HSE06 run on rutile GeO2 (P42/mnm), Si on Ge's site next to a vacancy of Ge, charge -3, spin 1/2, about C1 symmetry, nucleus: Ge with 6 O at 1.85 to 1.96 Å, 3.66 Å from the atom with the most spin finished: CQ(⁷³Ge) = -25.4 MHz, asymmetry parameter of the electric-field-gradient (EFG) tensor = 0.86, atomic spin population (Voronoi partitioning) = -0.001 electrons, Np↑ − Np↓ in the atom's PAW sphere = -0.001 electrons
r2SCAN+rVV10 run on freestanding Hf0.5Zr0.5O2 membrane with (101) faces and 6 cation layers, derived from the tetragonal P42/nmc polymorph, Miller indices for a 3.6 × 3.6 × 5.2 Å cell, alternating Hf and Zr planes, unpassivated, 2 In_Hf + 1 V_O per 45 Å² cell, dopants in the subsurface cation layer (remark: not checked against measurements; the doped film is only metastable) finished: solution energy per indium atom from bixbyite In2O3, releasing monoclinic HfO2 = 0.137 eV per In, doping-induced change in the vacuum level difference (dopant-side surface minus opposite surface) = -0.96 eV
HSE06-D3(BJ)//r2SCAN+rVV10 run on Si(100)-(2×1) with one Si–OH and one Si–H on every dimer (same-side OH ordering along the row), reaction O-H* + Si2Cl6 → O-Si(SiCl3)Cl2* + HCl (first ligand exchange; SiCl3 = trichlorosilyl), 1.18 nm² supercell (remark: not checked against measurements) finished: adsorption energy E_ads of the reactant (negative = exothermic) = -0.74 eV, energy of the separated products relative to the separated reactants = -0.79 eV, reaction energy from isolated reactants to adsorbed products (before desorption) = -0.92 eV, desorption energy of the gas-phase product = 0.13 eV
optB88-vdW//rev-vdW-DF2 run on bond cleavage in CH3CH(CH3)OH* to yield CH3CH(CH2)OH* and H* on Ir(111) with an acetylacetonate adlayer of 3.1 ligands nm⁻², 1.61 nm² cell, acac: acetylacetonate (remark: the same calculation in rev-vdW-DF2 missed its lab check on clean surfaces' barriers; the layer has a lower arrangement that the search missed; the layer rearranges into a higher form than its reference, and a lower one may exist; the search may have missed a lower arrangement of the layer; it binds differently on the clean surface; the clean surface's cell may differ in width) finished: ΔEa,app (covered − clean), with gas-phase reference states = 1.05 eV
TASK on r2SCAN geometries run on cerium-doped Zn2SnO4 (P4122) (Ce on 3.12% of Zn sites, 7.7 × 10²⁰ Ce atoms per cm³), r2SCAN cell dimensions of the dopant-free crystal, periodic neutral dopants on 4-coordinate sites with O ligands, spin-orbit effects excluded (remark: the same calculation in HSE06 missed its lab check; the relaxation didn't fully converge) finished: electron conductivity effective mass = 0.424 m_e, unscreened plasma energy ħω_p = 1.58 eV
HSE06 run on 4H-carborundum, C-on-Si antisite adjacent to a Mg dopant on a Si site (C_Si–Mg_Si), 4H polytype, charge 0, spin 1, on the hexagonal site of Si and the quasi-cubic site of Si, about C1 symmetry, nucleus: Si with 4 C at 1.82 to 1.89 Å, 1.86 Å from the atom with the most spin (remark: the ground state is unsure; the isotropic part lacks core polarization) finished: Si-29 contact hyperfine constant = 20.4 MHz, silicon-29 dipolar hyperfine coupling constant (A∥ − A_iso)/2 = 0.36 MHz
LAK on r2SCAN geometries run on amorphous 1:1:2 indium-gallium-zinc oxide, Ga atom (bonded to 4 O at 1.80 to 1.88 Å), pristine, quenched model 8 (remark: such values missed their lab check; a learned potential made the glass) finished: C_Q (e²qQ/h) of ⁷¹Ga = -11.8 MHz
r2SCAN + transition-state theory run on H_i defect in amorphous In-Ga-Zn oxide, cation ratio In:Ga:Zn = 2:1:1, 171-atom supercell, sample 5 (remark: a learned potential made the glass; not checked against measurements) finished: DH/DD at 100 °C = 1.5, DH/DD at 200 °C = 1.5, DH/DD at 300 °C = 1.5, DH/DD at 400 °C = 1.5
r2SCAN with semicore states run on amorphous 1:2:1 indium-gallium-zinc oxide, O atom (bonded to 3 Ga and 1 Zn at 1.89 to 2.15 Å), pristine, quenched model 7 (remark: such values missed their lab check; a learned potential made the glass) finished: ¹⁷O quadrupole coupling C_Q (eQV_zz/h) = 3.23 MHz
DD-PBE0 on HSE06 geometries run on MgO (Fm-3m), Cr on Mg's site, charge +1, spin 3/2, about Oh symmetry, nucleus: Mg with 6 O at 2.08 to 2.12 Å, 2.99 Å from the atom with the most spin, mean of 12 alike finished: ²⁵Mg NQCC = -0.95 MHz, atomic spin population (Voronoi partitioning) = 0.001 electrons
PBE0-D3(BJ) on r2SCAN+rVV10 geometries run on organosilica glass (SiCOH) with equimolar CH3 and Si (model composition Si22C22O33H66), reaction Si-O + CH3OH → Si-OCH3 + H-O of one molecule with one Si-O bond, representative scissile bond of 1.62 Å, attacked Si center bearing 3 O and 1 C, departing O 2-fold coordinated by Si with a bond angle of 132° (remark: the same calculation in r2SCAN+rVV10 missed its lab check on reaction energies; the glass is a bond-switching model) finished: E(product) − E(empty glass) − E(free molecule) = 0.38 eV
HSE06 run on ZrSiO4 (I41/amd), Er on Si's site, with the pure elements as reservoirs (remark: the guest's 4f shell is frozen; not checked against measurements) finished: E_form (EF at midgap) = 2.89 eV, preferred defect charge q with the electron chemical potential at mid-gap = -1 e, defect formation energy at the valence band maximum (q = -1) = 6.12 eV